First-principles data

Task: estimate the r2SCAN result for Al-for-Co substitution at the Σ5 (310)[001] STGB of fluorite CoSi2 (most compressed Co substitutional site, solute coverage 1/0.89 nm⁻²) (remark: not checked against measurements).
Answer: segregation energy from a substitutional site in bulk CoSi2 (negative if bound) 0.53 eV